Computed values

We ran PET-MAD-S 1.6+D3(BJ) (machine-learned potential) on monoclinic PtHf2Se2S2Te2 (Cm, no. 8) and found that its bulk modulus is 35 GPa.
When orthorhombic Ga2In2AsSb3 (Pmm2, no. 25) is calculated with SevenNet-0 (machine-learned potential) (remark: without LO-TO splitting), the highest zone-center phonon frequency is 197 cm⁻¹.
We ran PBEsol on HSE06 bands+SOC on LiAgTe (F-43m) and found that its electron mobility at 300 K (mean over directions) is 524.5 cm²/(V s) and its hole mobility at 300 K (mean over directions) is 105.9 cm²/(V s).
When orthorhombic Cd2Zn2SeTe3 (Amm2, no. 38) is calculated with r²SCAN+SOC, the volume is 30 Å³ per atom.
We ran GGA-PBEsol on SrMoF6 (C2/m) and found that its lowest optical phonon at the zone centre (negative if imaginary) is 17.75 cm⁻¹.
We ran PET-OMAD-S (machine-learned potential) on orthorhombic Mg2CaSe3 (Immm, no. 71) (remark: without LO-TO splitting) and found that its highest zone-center phonon frequency is 248 cm⁻¹.
We ran GGA-PBEsol on Si2CN4 (Aea2) (+1.2% uniaxial strain along [100]) and found that its energy relative to the unstrained cell is 0.797 meV/atom and its uniaxial stress, positive in tension is 1.607 GPa.
We ran HSE06 on MoPt (Pmma) (-0.8% biaxial strain in the (010) plane) and found that its lowest optical phonon at the zone centre (negative if imaginary) is 101.0 cm⁻¹.
When CsZnBiF6 (P312) is calculated with AM05, the calculated smallest direct gap is 4.815 eV.
When tetragonal RhMo (P4/mmm, no. 123) is calculated with LDA, the volume is 14 Å³ per atom.
We ran HSE06 on cubic strontium hexafluorozirconate (SrZrF6) (Fm-3m, no. 225) and found that its lattice constant a is 8.876 Å, its density is 2.782 g/cm³ and its mean distance to the nearest neighbour is 2.065 Å.
When orthorhombic Bi6Ca4O13 (Amm2, no. 38) is calculated with r²SCAN+D3(BJ), the mean electron effective mass is 0.37 electron masses.